First-principles data

According to r2SCAN+rVV10, a single Y adatom on 1L-WS₂ has a shortest distance to an S atom at the most stable adsorption site of 2.66 Å, a had at the global-minimum site (zero at the clean surface's outermost atom) of 1.94 Å, a Bader charge at the most stable site of 1.09 e and an absolute Hirshfeld spin moment of the adatom at its most stable site of 1.46 Bohr magnetons.